Computed values

Crystal, Symmetry, Theory, Remark, Computed electronic band gap [eV]
rhombohedral BaTi4Te8, "R-3m, rhombohedral", HSE06, -, 0.00
orthorhombic PrBS3, "Pna21, orthorhombic", HSE06, 4f levels left out, 3.36
inverse perovskite Sr3SnO, -, GW (G0W0 from HSE06), -, 0.38
orthorhombic CaMg2Ti2O7, "Imm2, orthorhombic", HSE06, -, 3.95
monoclinic Sr3RuO6, "P21/c, monoclinic", HSE06, -, 1.11
triclinic C20H22B2N2O14, "P-1, triclinic", HSE06, -, 3.63
MgCr2S4, P-3m1, HSE06, -, 1.52
monoclinic MnSb4Se7, "C2/m, monoclinic", HSE06, -, 0.74
YSc2Se4, Cmcm, HSE06, -, 0.00
triclinic Co2Ti3Sb(PO4)6, "P1, triclinic", HSE06, -, 1.57
trigonal Y6Ge3S14, "P3, trigonal", HSE06, -, 1.99
orthorhombic RhCu2Al4, "Cmmm, orthorhombic", r²SCAN, -, 0.00
orthorhombic CsKSnO3, "Cmcm, orthorhombic", HSE06, -, 3.81
monoclinic CaRuCl6, "C2/m, monoclinic", r²SCAN+rVV10, -, 0.56
Co4PdS8, C2/m, HSE06, -, 0.00
Ni2Rh5Ir2, P-1, r²SCAN, -, 0.00
monoclinic NaMoO3F, "P21/m, monoclinic", HSE06, -, 4.79
monoclinic BaPbGeS4, "P21/m, monoclinic", r²SCAN+rVV10, -, 2.65
tetragonal Ag8Te, "I4/mmm, tetragonal", r²SCAN, -, 0.00
monoclinic Rb3Ce2AcTe6, "C2/m, monoclinic", r²SCAN+rVV10, -, 1.08
Tl4CdU3O12, Im-3m, r²SCAN, -, 1.77
RaSn3S4, Pm, HSE06, -, 1.32
orthorhombic holmium(III) selenide, "Fddd, orthorhombic", HSE06, 4f levels left out, 1.97
monoclinic Li2PaTiSe4, "P2/m, monoclinic", HSE06, -, 0.41